DFT results

r2SCAN with hybrid band edges predicts that amorphous Hf0.9Si0.1O1.71N0.19 on GaN (remark: a learned potential made the glass; this method failed a lab check: barrier for electrons) has an electron barrier height of 1.833 eV.

r²SCAN predicts that Si(001)/NiSi2(001) heterointerface with N atoms occupying Si sites (1.69×10¹⁴ cm⁻²) (remark: another sort of site lies lower; a nearly equal site gives another shift; an idealized interface; this method failed its lab check) has an electron injection barrier at the contact of 0.29 eV and a p-type SBH of 0.49 eV.

r2SCAN+rVV10 with HSE06 band edges gives a cubic titanium carbide (100)/tetragonal magnesium silicon arsenide (101) Schottky contact (remark: this method failed a lab check: a barrier's change between two metals on one substrate) an electron injection barrier of 0.59 eV and a hole injection barrier of 1.17 eV.

r2SCAN+rVV10 gives a potassium(110)/Co2Si-type dinickel silicide (100) stack a work of separation of 1.21 J/m2, a metal–substrate work of adhesion W_a (not exceeding 2σ_metal) of 0.26 J/m2, a θ_c of 0 deg and an interfacial separation of 2.05 Å.

r2SCAN+rVV10 with HSE06 band edges predicts that single-layer tin monoxide contacted by 1T-TaS2 (remark: this method failed a lab check: a barrier's change between two contacts, against spectra) has an electron injection barrier of 2.711 eV and a hole injection barrier of 1.278 eV.

r2SCAN+rVV10 with HSE06 band edges gives rhombohedral aluminum fluoride (10-14) with a tetragonal AlInP2(100) [zincblende (110)] overlayer a VBO (AlInP2 − AlF3) of 6.63 eV and a CBO (AlInP2 − AlF3) of -1.93 eV.

HSE06 with r2SCAN's spin-orbit shift predicts that HfSe2 on MoSe2 has a calculated E_g(MoSe2) of 1.795 eV and a calculated E_g(HfSe2) of 1.132 eV.

r²SCAN gives the a-ZrO2/MoRu interface (remark: a learned potential made the glass; this method failed a lab check: effective work function on HfO₂) a WF_eff of 4.155 eV.